Calculated properties

When Cs2NaLiSe2 (P-4m2) is calculated with r²SCAN, the maximum zone-centre phonon frequency ω_max of the modelled cell is 278.4 1/cm and the energy of mixing ΔE_mix (reference states: CsNaSe and CsLiSe, both in space group P4/nmm) is 19.94 meV/atom.

We ran MACE-MPA-0 (machine-learned potential) on PtNi3Si2 (P4mm) and found that its V/N is 12.2 Å^3/atom.

When TiNbC (R3m) is calculated with r²SCAN, the in-plane ρλ product is 11.73 10⁻¹⁶ Ω m² and the (ρλ)_c is 8.242 10⁻¹⁶ Ω m².

We ran r²SCAN on NbCr3 (Immm) (remark: without LO-TO splitting) and found that its ω_max(Γ) is 334 1/cm.

We ran HSE on W5Al (Cmmm) and found that its near-Fermi-level density of states (DOS, window half-width ≈ 0.2 eV) is 0.634 states/eV per atom.

We ran r²SCAN on Sc2PN (R-3m) and found that its bulk resistivity at room temperature is 25.4 μΩ cm.

When YCrF6 (R-3) (under biaxial strain of -4.5% in the (0001) plane, other dimensions fixed) is calculated with WC, the maximum site-projected spin moment is 2.691 μ_B.

When Al2BAs3 (I-4m2) is calculated with HSE, the V/N is 19.6 Å^3/atom.

When SrZn3O4 (Pm-3m) is calculated with vdW-DF-C09, the V/N is 11.9 Å^3/atom.

We ran GGA-PBEsol on cesium niobate (CsNbO3) (R3m) (remark: without LO-TO splitting) and found that its ω_max(Γ) is 638 1/cm.

We ran PET-OMAD-S (machine-learned potential) on RuIr3Ga4 (Im-3m) and found that its bulk elastic modulus is 218 GPa.

When Ti2MnRu (Fm-3m) is calculated with r²SCAN (remark: doubtful), the magnetization M is 0.17 μB/atom.